[ωB97X-D3(BJ)] gaseous MnCp(CO)(N2)⁻, doublet, anion of: carbonyl(cyclopentadienyl)(dinitrogen)manganese: zero point energy (ZPE) = 2.714 eV
[HSE] diamond-cubic Ge in Fd-3m, In on Ge's site next to a vacancy of Ge, at the measured lattice, charge 0, spin 1/2, about C2h symmetry, nucleus: In with 6 Ge at 2.87 to 2.90 Å, part of the defect, 2.87 Å from the atom with the most spin (remark: probably depends on the cell's size; sensitive to the k-mesh): net spin within the atom's Voronoi cell = -0.004 electrons, spin-up minus spin-down s occupation in the atom's PAW sphere = -0.009 electrons, integrated p spin density inside the atomic PAW sphere = -0.021 electrons, d-projected spin magnetization within the atom's PAW sphere = 0.031 electrons
[RPBE] Pt, diffusion of Pt-site Al via Pt vacancies, path: the lowest for long-range travel: migration energy = 1.03 eV
[HSE] ordered Hf₀.₅Zr₀.₅O₂ in Pc, No. 7, pair made of Ti at the Hf position and Y at the Zr position (TiHf–YZr), polar orthorhombic phase, Hf and Zr in alternate (001) planes, charge 0, spin 1/2, about C1 symmetry, nucleus: O with 1 Ti at 2.03 Å, 1 Hf at 2.11 Å, 1 O at 2.23 Å and 1 Y at 2.38 Å, with the most spin (remark: a lower, rearranged state exists): smallest-magnitude principal value of the ¹⁷O hyperfine tensor = 15.1 MHz, oxygen-17 hyperfine interaction tensor eigenvalue with the middle absolute value = 17.4 MHz, principal component of A(¹⁷O) with the largest absolute value = -219 MHz, core contribution to the ¹⁷O Fermi contact term = 68.0 MHz
[RPBE//r²SCAN+rVV10] (0001)-oriented α-Al₂O₃ with a hydroxylated surface, 15.3 bridge-bonded OH per nm², reaction O-H* + Ta(NtBu)(NEt2)3 → O-Ta(NtBu)(NEt2)2* + HNEt2 (first ligand exchange), surface cell area 1.37 nm² (remark: not checked against measurements): energy of adsorption before reaction, with negative values for bound states = 0.64 eV, reaction energy from separated reactants to separated products = 1.22 eV, energy change from the separated reactants to the separated products, at the energetically preferred site found = 0.44 eV, pre-desorption reaction energy, from separated reactants to adsorbed products = 2.92 eV
[r²SCAN] amorphous Ga-Zn oxide (Ga:Zn = 2:1), O atom (bonded to 2 Ga and 1 Zn; 3.23 Å from the defect) at interstitial H (charge -1; as H on metal; nearest metals Ga at 1.6 Å, Ga at 2.5 Å, Zn at 2.6 Å, Ga at 2.9 Å and Ga at 3.1 Å) (remark: such values missed their lab check; a learned potential made the glass; usually not the lowest form at this charge): ¹⁷O quadrupole coupling C_Q (eQV_zz/h) = -2.26 MHz, asymmetry parameter η of the electric field gradient tensor = 0.74
[r²SCAN+rVV10] w-AlN(0001) capacitor (Nb(111) electrodes, shorted, V = 0), 8 cation layers thick, bcc Nb strained to match the film, abrupt interfaces, single domain (remark: not checked against measurements): second in-plane principal strain ε2 of the electrode lattice-matched to the film (tension positive) = 1.6 %, maximum principal strain of the electrode matched to the film (tensile positive) = 1.6 %
[r²SCAN+rVV10//rev-vdW-DF2] cleavage of fluorine from surface-bound AlFI₂, with AlI₂ and F both staying adsorbed, on NiAl(100) terminated by aluminum (remark: this method puts whole depositions too far uphill; an adsorbate has partly split): reaction energy at infinite separation of the adsorbed species = 0.03 eV